DFT results

[r²SCAN] La2ScTaO7 (Imma, No. 74), V_Sc^{×} center, Sc-rich: defect formation energy without geometry optimisation = 15.96 eV, variation of the total magnetic moment = 1 μ_B
[r2SCAN with HSE06 band edges] InGaO3 (R-3), interstitial O: (2+/3+) CTL above the VBM = 0.47 eV, (2+/3+) CTL below the CBM = 2.95 eV, (+/2+) CTL above the VBM = 0.68 eV, (+/2+) CTL below the CBM = 2.73 eV, (0/+) CTL above the VBM = 1.17 eV, donor ionization energy (0/+) = 2.25 eV